Computed values

TiCu2 (P63/mmc), (10-10) surface, 12.5 Å film by DFT (PBEsol) → surface energy 1.9 J/m²
Nb2TaZr (P4/mmm, #123), neutral zirconium-on-tantalum antisite, 32-atom host supercell, chemical potentials taken from the elemental phases by hybrid DFT (HSE06) (remark: doubtful: it includes the strain energy of another functional's geometry) → defect formation energy 0.4 eV
InTeI (C2/m), neutral Te-on-I antisite, 36-atom cell, from the pure elements by r²SCAN+D3(BJ)-ATM (remark: doubtful: it includes the strain energy of another functional's geometry) → defect formation energy 1.8 eV
thortveitite-type scandium pyrogermanate, lithium incorporated on the germanium sublattice, 25% Li doping by AK13 → net spin moment of the cell 3 μB, largest spin moment on one atom 0.682 μB